DFT results

Crystal	Symmetry	System	Method	Result
kyanite (Al2SiO5)	P-1, triclinic	(001) slab, outermost layer 2 O, subsurface Al and O	r2SCAN	outer atoms move out from slab middle (O) 0.00 Å
rhombohedral GaCu2Ba (10-11)	R-3m, rhombohedral	outermost layer half a plane of Ga, subsurface Cu	r2SCAN	outer atoms move out from slab middle (Ga) -0.33 Å